Formula; Space group; System; Method; Single-atom (Einstein) wavenumber (stiffest axis, with all other atoms held) [cm-1]; Single-atom (Einstein) wavenumber (middle axis, with all other atoms held) [cm-1]; Single-atom (Einstein) wavenumber (softest axis, with all other atoms held) [cm-1]
4H-SiC; P63mc; Ga on Si's site next to interstitial O, 4H polytype, charge 0, Cs symmetry, atom: the defect's O, with 1 C, 1 Si and 1 Ga as neighbours; r2SCAN; 958; 615; 285
C; Fd-3m; O on C's site next to Sn on C's site, charge +1, Cs symmetry, atom: the defect's O, with 2 C and 1 Sn as neighbours; r2SCAN; 911; 720; 583